Crystal  Symmetry  Case  Method  Mean distance to the closest neighbouring atom [Å]  Geometric slab thickness excluding atomic radii [Å]  Shortest interatomic distance [Å]
(11-20) NiAgAl2 surface  R-3m  4.2 Å thick film  PBEsol  2.510  2.906  2.364
Ta2O5  Pmmn  (010) surface, 13.0 Å film  PBEsol  1.930  11.01  1.880
Ta2Si  I4/mcm  (101) surface, 9.7 Å film  LDA  2.548  8.116  2.496
(110) Hf2CN surface  P4/mmm  4.5 Å thick film  PBEsol  2.208  2.374  2.170
L11 PtCu  R-3m  (11-20) surface, 5.5 Å film  PBE  2.596  4.005  2.579
(100) HgTe surface  I-4m2  8.8 Å thick film  PBEsol  2.971  6.196  2.940
(11-20) ZrNbCN surface  R3m  4.8 Å thick film  PBEsol  2.151  3.243  2.088
(111) K2WCl6 surface  Fm-3m  17.3 Å thick film  PBE  2.617  14.40  2.376
(001) RuNiGe2 surface  P21  9.5 Å thick film  PBEsol  2.385  8.912  2.346
(10-10) CoAl surface  R-3m  4.6 Å thick film  PBEsol  2.361  3.798  2.329
(010) PdNiGe2 surface  P21/m  5.3 Å thick film  PBEsol  2.342  3.433  2.278
(11-20) CaFCl surface  P63/mmc  7.9 Å thick film  r2SCAN  2.412  6.236  2.120
(100) Ir2Pd surface  I4/mmm  5.5 Å thick film  PBE  2.634  3.958  2.600
(100) SnP surface  I4mm  5.8 Å thick film  PBE  2.601  3.736  2.574
BeO  P42/mnm  (001) surface, 6.7 Å film  PBEsol  1.580  5.345  1.558
(111) L12 MnNi3 surface  -  4.1 Å thick film  PBE  2.455  2.267  2.431